Calculated properties

DFT-PBEsol gives Lu2SbBi (space group No. 166) an elastic constant C13 of 48.96 GPa, an elastic constant C33 of 95.52 GPa, an elastic constant C44 of 55.46 GPa, a Poisson's ratio (Hill average) of 0.258, a longitudinal speed of sound in a polycrystal of 3.355 km/s and a transverse speed of sound in a polycrystal of 1.917 km/s.
DFT-HSE06 predicts that HfRh (space group No. 221) has a density of states within about 0.2 eV of the Fermi level of 0.569 states/eV per atom and a mean Fermi velocity of 8.827 10⁵ m/s.